At the RPBE//rev-vdW-DF2 level, SiH3OC(CH3)(CHC(CH3)(O))(a) → SiH2OC(CH3)(CHC(CH3)(O))(a) + H(a) on CoSi (100) with Co/Si termination (remark: a lower, chelated state may have been missed; it probably has a faster way to split) shows a barrier height from the adsorbed reactant to the transition state of 0.12 eV.

At the r²SCAN+rVV10 level, the removal of one surface atom as AlO(g) on Al(111) + 7.3 O/nm² (adsorbed on the bare surface) (cell area 0.83 nm²) (remark: not checked against measurements; an upper bound) shows a ΔE_rem (minimum over sites found, any ligands supplied by the surface) of 6.90 eV.

At the TASK level, a normal Si–Si bond in the vicinity of the Si(001)-SiO2 interface (model no. 2) (Si side of interface 1, 0.7 Å in, 1×O + 3×Si bonding) (remark: one site in one model; shallow levels aren't counted) shows a stable charge state throughout the Si band gap of 0.00 e.

At the ωB97M-V//ωB97X-D3(BJ) level, the polar dissociation of an isolated HfOBr molecule to HfBr⁺ and O⁻ by electron impact (remark: not checked against measurements; spin-contaminated) shows a thermodynamic threshold energy at 0 K of 12.82 eV.

According to r²SCAN+rVV10, benzotriazole adsorbed on bare RuAl(110) (adsorbed without dissociation, 1.00/nm²) has an adsorbate net charge from Bader analysis of -0.88 e and a Δφ upon adsorption of -0.84 eV.

At the r²SCAN+rVV10 level, the reaction Si-C + H2O → Si-OH + H-C of one molecule with one Si-C bond in Si40O40N18C10H14 model of amorphous SiOCN with 11 at.% hydrogen (single representative site, bond length 1.86 Å, nearest neighbors 2 O, 1 N and 1 C for the attacked Si and 2 H and 2 Si for the leaving C, whose other bonds lie at 109°, 110° and 112° to the breaking bond) (remark: barely checked against measurements; the glass is a bond-switching model; probably about 0.2 eV too low, to judge by coupled cluster on molecules) shows a transition-state energy relative to the gas-phase molecule and pristine glass of 1.58 eV and a ΔE‡ relative to the molecule's lowest minimum beside the bond of 2.39 eV.

According to transition-state theory on HSE06-D3(BJ)//r²SCAN+rVV10, the reaction N-H* + SiCl4 → N-SiCl3* + HCl on a-Si3N4 surface bearing 4.3 NH2 groups and 4.3 NH groups per nm² (A = 1.16 nm², P = 10 Pa) (remark: r2SCAN+rVV10 missed its lab check on sticking probabilities; its edge-sharing tetrahedra may be unusually reactive; one patch of a glass that a learned potential made; the slab has a lower form) has a log10 of the reaction probability per surface collision at 250 °C of -0.1.

At the RPBE on rescaled r²SCAN geometries level, a freestanding 0.72 nm thick membrane with (0001) surface orientation, made of hexagonal TaN (P-6m2, No. 187) (thickness 5 atomic layers, two Ta-terminated surfaces, plus an ordered top-side Cl adlayer, areal density 6.7 at./nm², T = 300 K, I ∥ [11-20]) (remark: not checked against measurements; a slightly lower magnetic state may exist; the adsorbed atoms are so close that they probably repel and overlap; for the clean film: functionals differ widely on its moments) shows a ballistic conductance ratio G/G_clean (same crystallographic direction) of 0.560.

According to r²SCAN+rVV10, hexafluorobutadiene adsorbed on bare W(110) (adsorbed without dissociation, 0.88/nm²) (remark: at best metastable, as a reacted form is lower in r2SCAN+rVV10) has an adsorbate net charge from Bader analysis of -1.78 e and a Δφ upon adsorption of 0.36 eV.

According to B2GP-PLYP-D3(BJ)//ωB97X-D3(BJ), the gas-phase dissociative electron attachment e⁻ + In(NMe2) → In + NMe2⁻ (remark: not checked against measurements) has a thermodynamic threshold energy at 0 K of 2.10 eV.

According to r²SCAN-D4//PBE0-D3(BJ), the gas-phase reaction Sn(NMe2)4 + NH3 → Sn(NH2)(NMe2)3 + HNMe2 (remark: not checked against measurements; the barrier from the reactants' complex may be much higher) has a ΔH‡ (298 K), one step, relative to separated reactants of 17.5 kJ/mol.

At the LAK on r²SCAN geometries level, an O vacancy (charge +1; the missing O was bonded to 3 In and 1 Ga; nearest metals Ga at 1.7 Å, In at 1.9 Å, In at 2.4 Å, In at 3.2 Å and Ga at 3.4 Å) in non-crystalline In-Ga oxide of metal composition In:Ga = 3:1 (remark: not checked against measurements; a learned potential made the glass; it may ionize in a larger cell; this form is never the stable one in HSE06) shows a standard deviation of the full EPR spectrum due to In, Ga and H hyperfine splittings of 288.3 mT, a standard deviation of the complete electron paramagnetic resonance line shape from hyperfine coupling to all indium, gallium and hydrogen nuclei but the single largest contributor of 44.4 mT and a spin-density participation ratio normalised to a cell of about 180 atoms of 0.054.

According to HSE06 hybrid DFT, tetragonal Pd5SnP (P4/mmm, No. 123) (relaxed using the r2SCAN functional) has a ⟨vF⟩ of 7.39 ×10⁵ m/s.

According to DFT (PBEsol), Zn at the Cu(111)/TaN(0001) coincidence interface with Ta-terminated WC-type TaN (interfacial solute density of one atom per 0.66 nm², 4:3 surface cells in coincidence at 30°, TaN side strained by -0.6% and -0.6%) (remark: the same calculation in r2SCAN missed its lab check; an idealized interface, with no sites tried inside the TaN; the conductor would break within itself first) has a Δ(2γ_int) per solute atom in the Rice-Wang model, solute on the TaN fracture surface (negative = embrittling) of -0.09 eV.

At the HSE06+rVV10 on r²SCAN+rVV10 geometries level, one Mo atom on free-standing monolayer h-BN with a Stone-Wales defect (where it lands from above, in a periodic sheet of 72 atoms) (remark: the atom heals the defect) shows a HOMO energy referenced to vacuum at the atom-bearing face of -4.53 eV and an E_LUMO vs. vacuum level on the side with the atom of -1.79 eV.

According to r²SCAN+rVV10 with HSE06 band edges, the point defect W_In in cubic ordered In0.75Al0.25As (P-43m, No. 215) (ordered alloy) (remark: spin-orbit coupling matters here, and is left out; less sure for a partly filled d or f shell; a charge may not be stable) has a double donor level (+/2+) above Ev of 0.03 eV and a double donor level (+/2+) below Ec of 1.00 eV.